At the ωB97M-V//ωB97X-D3(BJ) level, the electron-impact fragmentation of InH(OH)2 gas into the cation In(OH)2⁺ and the atomic anion H⁻ (remark: not checked against measurements) shows a minimum energy thermochemically required for the reaction at 0 K of 9.86 eV.

At the ωB97M-V//ωB97X-D3(BJ) level, the gas-phase dissociative electron attachment e⁻ + FeMe2 → FeMe + CH3⁻ (remark: not checked against measurements) shows a minimum energy thermochemically required for the reaction at 0 K of 2.45 eV.

At the B2GP-PLYP-D3(BJ)//ωB97X-D3(BJ) level, the gas-phase dissociative ionization e⁻ + WMe6 → WMe5 + CH3⁺ + 2 e⁻ (remark: not checked against measurements) shows a minimum energy thermochemically required for the reaction at 0 K of 11.33 eV.

At the ωB97M-V//ωB97X-D3(BJ) level, dissociative electron ionisation of an isolated AgCl(NH3) molecule into AgCl⁺, neutral NH3 and 2 outgoing electrons (remark: not checked against measurements) shows a minimum energy thermochemically required for the reaction at 0 K of 11.05 eV.

At the B2GP-PLYP-D3(BJ)//ωB97X-D3(BJ) level, the gas-phase dissociative electron attachment e⁻ + TiCp(NH2)2 → TiCp(NH2)⁻ + NH2 (remark: not checked against measurements; a ground state's spin is unsure) shows a minimum energy thermochemically required for the reaction at 0 K of 4.01 eV.

According to B2GP-PLYP-D3(BJ)//ωB97X-D3(BJ), the electron-induced cleavage of a free Rh(CO)3(NO) molecule into neutral Rh(CO)2(NO), the CO⁺ fragment ion and 2 outgoing electrons (remark: not checked against measurements) has a minimum energy thermochemically required for the reaction at 0 K of 15.60 eV.

According to ωB97M-V//ωB97X-D3(BJ), the gas-phase ion-pair formation e⁻ + iPr-fmd → (CH3)2CHNCHNC(CH3)2⁺ + H⁻ + e⁻ (parent molecule: the neutral radical of the N,N'-diisopropylformamidinato ligand) (remark: not checked against measurements) has a minimum energy thermochemically required for the reaction at 0 K of 8.73 eV.

According to CCSD(T)//ωB97X-D3(BJ), the gas-phase dissociative ionization e⁻ + GaMe2(OEt) → GaMe2 + OEt⁺ (rearranged) + 2 e⁻ (remark: not checked against measurements) has a minimum energy thermochemically required for the reaction at 0 K of 10.54 eV.